Task: estimate the r2SCAN+rVV10 result for the reaction GaCl3 → GaCl2* + Cl* on clean TiN(100) surface (1.16 nm² of surface per supercell) (remark: this method missed its lab check on barriers; a higher saddle may lie on the way; other bonds change too; the saddle may be that of another motion).
Answer: ETS relative to the separated reactants -3.05 eV

Q: What does rev-vdW-DF2 on r2SCAN+rVV10 geometries give for the reaction B-N + HF → B-F + H-N of one molecule with one B-N bond in a-SiBCN (8 at.% H, Si₂₈B₂₄N₅₄C₈H₁₀ supercell) (min. found across such bonds) (remark: barely checked against measurements; the glass is a bond-switching model; this glass's gap and easiest reactions may be those of defects; probably about 0.2 eV too low, to judge by coupled cluster on molecules; the molecule may have easier ways to react; the attacked bond doesn't fully break)?
A: The energy of the activated complex relative to the free gas and the bare glass is -0.49 eV.

Q: What does rev-vdW-DF2//r2SCAN+rVV10 give for the reaction O-H* + AlMe3 → O-AlMe2* + CH4 (AlMe3 = trimethylaluminium) at a full inhibitor layer of (dimethylamino)trimethylsilane (bound by SiMe3(NMe2) + H* → SiC3H9* + C2H7N; 2.7 per nm²), less one molecule per cell, on a-Al₂O₃ (7.2 OH/nm²) (1.11 nm² of surface per supercell) (remark: not checked against measurements; one patch of a glass that a learned potential made; the slab has a lower form)?
A: The ETS relative to the separated reactants is -1.39 eV, the surface reaction barrier starting from the adsorbed state is 0.18 eV, the ΔE‡ shift of the TS level by the inhibitor (inhibited − uninhibited, best site on each) is -0.08 eV, the reaction energy from the separated reactants to the adsorbed products is -3.40 eV and the E(separated products) − E(separated reactants) is -3.16 eV.

Q: What does r2SCAN+rVV10 give for the reaction O-H* + Ru(tmm)(CO)3 → O-Ru(CO)3(tmm·H)* (Ru(tmm)(CO)3 = tricarbonyl(trimethylenemethane)ruthenium) at a full inhibitor layer of butanoic acid (bound by nPrCOOH + OH* → C4H7O2* + H2O; 3.4 per nm²), less one molecule per cell, on a-SiO₂ (4.1 OH/nm²) (1.45 nm² of surface per supercell) (remark: not checked against measurements; an unconfirmed saddle; one patch of a glass that a learned potential made; the slab has a lower form)?
A: The ETS relative to the separated reactants is 0.46 eV, the surface reaction barrier starting from the adsorbed state is 1.08 eV and the ΔE‡ shift of the TS level by the inhibitor (inhibited − uninhibited, best site on each) is 0.29 eV.